Simulation summary

Mn3GeO6 (R3) by r2SCAN+U -> net spin moment 0.30 μ_B/atom
Cu3NiF6 (P-1) by r2SCAN+U -> net spin moment 0.00 μ_B/atom
Cs2NaTiF6 (C2/m) by r2SCAN+U -> net spin moment 0.10 μ_B/atom
CaMnF5 (C2/c) by r2SCAN+U -> net spin moment 0.00 μ_B/atom